With GGA-PBEsol, we obtain for TiTa2W3 (P2/m) a formation energy of -0.05 eV per atom. With DSH, we obtain for NiPtAg2O4 (P2/m, No. 10) (uniaxial strain ∥ [010]: -1.5%) (remark: doubtful: the k-points may have missed a band edge, or a crossing of bands) a calculated band gap of 2.24 eV. With HISS, we obtain for NiAs-type NbS (P63/mmc) (-1.5% biaxial strain in the (10-10) plane) a calculated band gap of 0.00 eV. Calculations on CuC2N2S2 (P-1, No. 2) with PBEsol+DMFT yield a largest lasting moment of a d shell in the paramagnet of 0.042 μB, a largest instantaneous moment of a d shell of 0.428 μB and a mass enhancement of the quasiparticles of 1.010. Calculations on Ba2Mn4PbGe3 (Amm2, No. 38) with PBEsol+DMFT yield a largest lasting moment of a d shell in the paramagnet of 2.639 μB and a largest instantaneous moment of a d shell of 3.062 μB. With vdW-DF2, we obtain for TiTaWPt (P4mm, No. 99) a volume of 17.6 Å³ per atom. With GGA-PBEsol, we obtain for CaYSeS (R3m) a density of states within about 0.2 eV of the Fermi level of 0.342 states/eV per atom and a mean Fermi velocity of 6.363 10⁵ m/s. With Stillinger-Weber (force field), we obtain for CdHg3Se3Te (Cm, No. 8) a volume of 29.4 Å³ per atom. With SOGGA11, we obtain for BaSr2NiO4 (C2/c, No. 15) (7.5 GPa) a net magnetic moment of 0.25 μB per atom. With r2SCAN meta-GGA, we obtain for Ba2Au3Ga (Pmm2, No. 25) a formation energy of -0.75 eV per atom. Calculations on Cd4SSe2Te (R3m, No. 160) with GGA-PBEsol yield a shear modulus (Hill average) of 15.00 GPa, a Young's modulus (Hill average) of 40.91 GPa, an elastic constant C11 of 74.52 GPa, an elastic constant C12 of 39.76 GPa, an elastic constant C13 of 35.47 GPa and an elastic constant C33 of 80.78 GPa. Calculations on GaCuO2 (C2/m, No. 12) with GGA-PBEsol (remark: doubtful: it relaxed to a cell whose proportions differ from the given one's by over 8%) yield a mean lattice thermal conductivity at 300 K of 30.35 W/(m K), a lattice thermal conductivity across the c axis at 300 K of 23.14 W/(m K), a lattice thermal conductivity along the c axis at 300 K of 44.77 W/(m K) and a mean lattice thermal conductivity at 300 K with a single isotope of each element of 30.98 W/(m K).